## Cs2BaCd2Te4 (cesium barium cadmium telluride) (C2/m)
HSE06 results
formation energy: -1.2 eV/atom